LAK on r²SCAN geometries gives an O atom (bonded to 2 In and 2 Zn; 2.77 Å from the defect) at interstitial H (charge -1; as H on metal; nearest metals In at 1.8 Å, In at 2.3 Å, In at 2.4 Å, Zn at 2.7 Å and In at 3.4 Å) in amorphous oxide with a metal composition of In:Ga:Zn = 5:1:3 (remark: such values missed their lab check; a learned potential made the glass; usually not the lowest form at this charge; includes a lasting rearrangement of the glass) a C_Q (e²qQ/h) of ¹⁷O of 3.35 MHz. rev-vdW-DF2 predicts that the N in-diffusion saddle point for the mixed Ni–Si termination of NiSi(111) (axes b < a < c, the most weakly bound atom of an adsorbed layer of 10.4 N atoms/nm² (8 per cell), with the others left on the surface, between its most stable site up to 2.15 Å deep and that 2.15 to 4.3 Å deep) (remark: a whole plane shifted sideways, so it may depend on the slab's size) has a largest shift in a host atom's position caused by all nitrogen atoms in the cell of 1.97 Å and a total host strain energy E_strain from all N atoms in the cell of 6.63 eV. DD-r²SCAN predicts that Ge on Hf's site in HfSiO4 (I41/amd) (in its lowest form at each charge) (remark: the supercell may bias an open shell's anisotropy; not checked against measurements) has a lowest of the three principal elastic dipole components, charge +1, Fermi level pinned to the VBM (positive = lattice dilation) of -19.0 eV, a middle eigenvalue of the elastic dipole tensor, charge state +1, EF at the valence band maximum (positive for lattice expansion) of -12.5 eV and a P1 in the +1 charge state for EF = Ev (elastic dipole principal values ordered P1 ≥ P2 ≥ P3, positive for dilatation of the crystal) of 1.7 eV. scalar-relativistic PBE0 predicts that an isolated neutral Fe–Sn atom pair (zero of energy at infinitely separated atoms, lowest electronic state obtained) (remark: not checked against measurements) has a pair interaction energy at an interatomic distance of 1.3 Å of 42.82 eV, a pair interaction energy at an interatomic distance of 1.4 Å of 27.70 eV, a pair interaction energy at an interatomic distance of 1.5 Å of 17.71 eV, a pair interaction energy at an interatomic distance of 1.6 Å of 11.20 eV, a pair interaction energy at an interatomic distance of 1.8 Å of 3.514 eV and a pair interaction energy at an interatomic distance of 2 Å of 0.142 eV. r²SCAN + Boltzmann transport with a constant mean free path predicts that CaGa4 (No. 139) (at the r2SCAN equilibrium geometry) (remark: not checked against measurements) has an orbital contribution to the transverse MR ratio (3-axis avg., B·λ = 100 T·nm) of 4.2 %, an orbital contribution to the transverse MR ratio (3-axis avg., B·λ = 1000 T·nm) of 72 %, a longitudinal orbital magnetoresistance Δρ/ρ at Bℓ = 100 T nm, averaged over three axes of 2.5 % and a longitudinal orbital magnetoresistance Δρ/ρ at Bℓ = 1000 T nm, averaged over three axes of 31 %. LAK on r²SCAN geometries gives a Ga atom (bonded to 4 O; 3.83 Å from the defect) at an O vacancy (charge +2; the missing O was bonded to 2 In and 1 Ga; nearest metals Ga at 2.0 Å, In at 2.0 Å, In at 2.9 Å, In at 3.4 Å and Ga at 3.5 Å) in amorphous oxide with a metal composition of In:Ga:Zn = 1:2:1 (remark: such values missed their lab check; a learned potential made the glass; includes a lasting rearrangement of the glass) a quadrupole interaction constant C_Q of the ⁷¹Ga nucleus of -12.6 MHz. r²SCAN+rVV10 predicts that an unsupported 6-cation-layer HfO2 (001) slab cleaved from the antipolar Pbca phase (reference cell for hkl: 10.0 × 5.2 × 5.0 Å, O → NH substitutions per face: 2 per 52 Å²) (remark: not checked against measurements) has an average cation Bader charge in cation layer 1 from the surface (averaged over both surfaces) of 2.55 e, an average cation Bader charge in cation layer 2 from the surface (averaged over both surfaces) of 2.62 e and an average cation Bader charge in cation layer 3 from the surface (averaged over both surfaces) of 2.66 e. DD-PBE0 on HSE06 geometries gives Cu replacing Ti in rutile (titania) (charge -2, spin 1/2, about C2h symmetry, nucleus: Cu with 6 O at 1.97 to 2.10 Å, part of the defect and with the most spin) (remark: transition-metal guests' couplings missed their lab check; much of the isotropic part may be the PAW potential's error; the orbital term is left out, and may be large) an isotropic ⁶³Cu HFCC of -189 MHz.